DFT results

compound & space group & theory & result \\
\hline
SrLa$_{4}$Se$_{5}$ & C2/m & r²SCAN+rVV10 & lanthanum 5d occupation number per atom 2.1; lanthanum 4f occupation number per atom 0.2; occupied La 4f band center relative to the Fermi level -2.42 eV; selenium 4p occupation number per atom 4.6; occupied Se 4p band center relative to the Fermi level -4.37 eV \\
Rb$_{2}$MnU$_{2}$Se$_{6}$ & C2/m & r²SCAN+rVV10 & density of states at the Fermi level with spin-orbit coupling 0.23 per eV per atom \\
TlMgNpBr$_{6}$ & P-31c & r²SCAN+U & average partial charge on thallium by Bader partitioning 0.75 e; average partial charge on magnesium by Bader partitioning 1.72 e; average partial charge on neptunium by Bader partitioning 2.01 e; average partial charge on bromine by Bader partitioning -0.75 e \\
BaY$_{2}$Si$_{6}$ & P6/mmm & r²SCAN & calculated band gap E$_{g}$ 0.0 eV \\